According to r2SCAN+rVV10, the reaction Mo(PhEt)2 → C16H19Mo* + H* (by C-H scission; Mo(PhEt)2 = bis(ethylbenzene)molybdenum) at a full inhibitor layer of ethanol (bound by EtOH → C2H5O* + ½ H2; 6.7 per nm²) on clean (110) facet of W (1.48 nm² supercell) (remark: an unconfirmed saddle) has a TS bond length of the reacting C–H pair of 1.53 Å, a TS bond length of the reacting H–W pair of 2.17 Å and a TS bond length of the reacting C–W pair of 2.47 Å. According to r2SCAN+rVV10, the reaction HfCp(NMe2)3 → C11H22HfN3* + H* (by C-H scission; HfCp(NMe2)3 = (cyclopentadienyl)tris(dimethylamido)hafnium) at a full inhibitor layer of bis(dimethylamino)dimethylsilane (bound by SiMe2(NMe2)2 → SiC6H17N2* + ½ H2; 1.9 per nm²), less one molecule per cell, on clean (0001) facet of Ru (1.57 nm² supercell) has a TS bond length of the reacting C–H pair of 1.43 Å, a TS bond length of the reacting H–Ru pair of 1.68 Å and a TS bond length of the reacting C–Ru pair of 2.52 Å.